Computed values

formula, space group, case, method, result
ordered Sr0.5Ca0.5AgAs(11-20) slab, "P-3m1, trigonal", 8.9 Å thick layer, r2SCAN+rVV10, electron affinity χ 3.35 eV
magnesium lanthanum platinum germanide (MgLaPtGe2), "I-4m2, tetragonal", "neutral vacancy on the lanthanum sublattice, periodic cell with 25 atoms", vdW-DF3-opt2, density of states within about 0.4 eV of the Fermi energy 0.339 states/eV per atom